Calculated properties

crystal  space group  system  theory  result
Na$_{2}$CuHgF$_{6}$  P2$_{1}$/c, #14  -  HSE06  sizes of the largest moments within atomic spheres (Cu) 0.81 μB
CsRb(NH$_{2}$)$_{2}$  Pm, #6  -  r2SCAN+rVV10  field gradient Vzz (Cs) -2.96 ×10²¹ V/m²; field gradient's asymmetry (Cs) 0.94; quadrupole coupling size (Cs) 0.246 MHz; highest NQR line (Cs) 0.048 MHz; field gradient Vzz (Rb) 0.53 ×10²¹ V/m²; field gradient's asymmetry (Rb) 0.71
Ba$_{2}$BN$_{2}$Cl  I4$_{1}$32, #214  -  r²SCAN  quadrupole coupling size (N) 0.675 MHz; highest NQR line (N) 0.658 MHz; field gradient Vzz (Cl) -3.16 ×10²¹ V/m²; field gradient's asymmetry (Cl) 0.63; quadrupole coupling size (Cl) 6.25 MHz; highest NQR line (Cl) 3.33 MHz
Au  Im-3m  -  r²SCAN  states at Fermi level with spin-orbit coupling 0.28 per eV per atom
Ag$_{5}$GaAl$_{2}$  Pbam, #55  -  r²SCAN  resistivity times mean free path along worst axis 13.3 ×10⁻¹⁶ Ω m²
Ba$_{4}$Pt$_{2}$Au$_{5}$  P2/m, #10  -  r²SCAN  electrons per atom (filled shells, Ba 5p) 6.0; band centre from the Fermi level (filled shells, Ba 5p) -13.77 eV; electrons per atom (filled shells, Pt 5d) 9.4; band centre from the Fermi level (filled shells, Pt 5d) -2.59 eV; electrons per atom (filled shells, Au 5d) 9.8; band centre from the Fermi level (filled shells, Au 5d) -4.33 eV
WNiPt$_{2}$  Pmmm, #47  -  r²SCAN  interband ε2 (3 eV) 22; interband ε2 (5 eV) 8.8
Ta$_{4}$Ru$_{5}$Ge  P4/mmm, #123  -  r²SCAN  states at the Fermi level per eV per atom of its element (Ta 5d) 0.87; states at the Fermi level per eV per atom of its element (Ru 4d) 0.58; states at the Fermi level per eV per atom of its element (Ge 4s) 0.11; states at the Fermi level per eV per atom of its element (Ge 4p) 0.058
Ba2HfRuO6  Fm-3m  -  r²SCAN  magnetic moment 0.20 μB/atom
Rb$_{3}$La$_{3}$PuS$_{8}$  R$\bar{3}$m, #166  -  r2SCAN+rVV10  effective density of valence states at 300 K 6.9e+19 per cm³; distance to the next valence band of its spin 0.00 eV; distance to the valence top of the other spin 0.52 eV
Ca$_{4}$Bi$_{2}$O$_{9}$  P$\bar{3}$c1, #165  -  r²SCAN  hole mass (in the ab plane) 5.1 m_e; hole mass (along c) 2.6 m_e
Ta6CrRu3  P21/m  -  r²SCAN  volume 15.9 Å³/atom
BaZnGeO$_{4}$  P6$_{3}$, #173  -  r²SCAN  mean Bader basin volume (Ba) 25.4 Å³; mean Bader basin volume (Zn) 11.3 Å³; mean Bader basin volume (Ge) 8.1 Å³; mean Bader basin volume (O) 16.5 Å³
V$_{2}$Co$_{4}$Ni$_{3}$  C2/m, #12  -  r²SCAN  elastic constant (C11) 318 GPa; elastic constant (C12) 171 GPa; elastic constant (C13) 111 GPa; elastic constant (C22) 269 GPa; elastic constant (C23) 162 GPa; elastic constant (C33) 315 GPa
Sn$_{6}$SbTe$_{3}$S$_{2}$  C2/m, #12  121Sb Mössbauer resonance  r2SCAN+rVV10  isomer shift against InSb (Sb) -0.60 mm/s; quadrupole coupling (Sb) 3.27 mm/s; field gradient Vzz (Sb) -7.47 ×10²¹ V/m²; field gradient's asymmetry (Sb) 0.67
Cs$_{3}$Cr$_{2}$I$_{9}$  P6$_{3}$/mmc, #194  -  HSE06  sizes of the largest moments within atomic spheres (Cr) 3.18 μB